Computed values

tetragonal ZnBe₄Te₅ (space group I4̄m2, #119)
functional: PBEsol
lowest Γ-point phonon frequency excluding acoustic modes (imaginary reported as negative): 52.97 cm⁻¹
E_onset (α = 10 μm⁻¹): 3.176 eV
reflectivity at 589 nm: 27.18 %
index of refraction at 589 nm: 3.179
extinction coefficient κ (λ = 589 nm): 0.005
index of refraction at 193 nm: 1.207

Ir2CuAl4 (space group R-3m)
functional: optB88-vdW
remark: doubtful: it includes the strain energy of another functional's geometry
formation energy from the elements: -0.76 eV/atom